PET-OMAD-S+D3(BJ) (machine-learned potential) run on Al8Te4Se3S, nanosheet (remark: doubtful: the cell and its end members may not have kept one structure) finished: mixing energy relative to isostructural Al2TeSe and Al2TeS sheets = -1.011 meV/atom